r²SCAN+rVV10 run on C12H36Cl2P4W (space group I-42m, tetragonal) finished: average electron effective mass = 5.10 mₑ
DFT (r2SCAN) run on CaMgGe2S6 (space group C2/c, monoclinic) finished: average electron effective mass = 0.56 mₑ
DFT (r2SCAN) run on Sc3SnS6 (space group R-3) finished: average electron effective mass = 0.78 mₑ
DFT (r2SCAN) run on KScSiS4 (space group P21) finished: average electron effective mass = 2.50 mₑ
r²SCAN+U run on BiMnGeO5 (space group C2/c, monoclinic) finished: average electron effective mass = 2.30 mₑ
r²SCAN+rVV10 run on C12H16N2O (space group P-1, triclinic) finished: average electron effective mass = 10.00 mₑ
DFT (r2SCAN) run on SrGe(PO4)2 (space group C2/m) finished: average electron effective mass = 0.66 mₑ
r²SCAN+rVV10 run on Ba2TiS4 (space group I4/mmm, tetragonal) finished: average electron effective mass = 0.24 mₑ
r²SCAN+rVV10 run on K3LaAc2S6 (space group C2/m, monoclinic) finished: average electron effective mass = 0.64 mₑ
DFT (r2SCAN) run on Li2HPO4 (space group Pmn21) finished: average electron effective mass = 0.57 mₑ
DFT (r2SCAN) run on ThZrN2Te (space group P2_1/m, monoclinic) finished: average electron effective mass = 1.00 mₑ
hybrid DFT (HSE06) run on Ba2GaGeN (space group P2_1/m, monoclinic) finished: average electron effective mass = 0.47 mₑ
r²SCAN+rVV10 run on Ag2CdSnTe3S (space group Cm, monoclinic) finished: average electron effective mass = 0.09 mₑ
r²SCAN+rVV10 run on Rb2CeSnS4 (space group P2/m, monoclinic) finished: average electron effective mass = 16.00 mₑ
DFT (r2SCAN) run on Ba2CaSeO6 (space group Fm-3m, cubic) finished: average electron effective mass = 0.57 mₑ
r²SCAN+U run on Sr3FeRhO6 (space group R-3c, rhombohedral) finished: average electron effective mass = 21.00 mₑ
r²SCAN+U run on SrCrAsO6 (space group P312, trigonal) finished: average electron effective mass = 5.60 mₑ
DFT (r2SCAN) run on Y(HCO2)3 (yttrium(III) formate) (space group R3m, rhombohedral) finished: average electron effective mass = 1.30 mₑ
r²SCAN+rVV10 run on CH8N4O4S (space group P-1, triclinic) finished: average electron effective mass = 10.00 mₑ
r²SCAN+rVV10 run on IrI4 (iridium tetraiodide) (space group C2/m, monoclinic) finished: average electron effective mass = 1.50 mₑ
r²SCAN+U run on ZnNiCr4O8 (space group Cm, monoclinic) finished: average electron effective mass = 15.00 mₑ
DFT (r2SCAN) run on BaCuGaF6 (space group C2, monoclinic) finished: average electron effective mass = 0.66 mₑ
r²SCAN+rVV10 run on Sn2SeS3 (space group Cm) finished: average electron effective mass = 0.49 mₑ
r²SCAN+rVV10 run on Tl2MnNp2Se6 (space group C2/m, monoclinic) finished: average electron effective mass = 11.00 mₑ
r²SCAN+rVV10 run on K3Pm2DySe6 (space group C2/m, monoclinic) finished: average electron effective mass = 0.53 mₑ
r²SCAN+rVV10 run on CsPb2F5 (space group I4/mmm, tetragonal) finished: average electron effective mass = 0.43 mₑ
r²SCAN+rVV10 run on TlAuH2Cl8 (space group P-1, triclinic) finished: average electron effective mass = 2.20 mₑ
r²SCAN+rVV10 run on Rb2HfIBr5 (space group I4mm, tetragonal) finished: average electron effective mass = 1.50 mₑ
r²SCAN+rVV10 run on Tl2TeI2Br4 (space group I4/m, tetragonal) finished: average electron effective mass = 0.64 mₑ
DFT (r2SCAN) run on Y2(SeO3)3 (space group P63/m) finished: average electron effective mass = 1.40 mₑ
r²SCAN+rVV10 run on K2NbBr4F2 (space group C2/m, monoclinic) finished: average electron effective mass = 12.00 mₑ
r²SCAN+rVV10 run on CrPoBr (space group P3m1) finished: average electron effective mass = 1.00 mₑ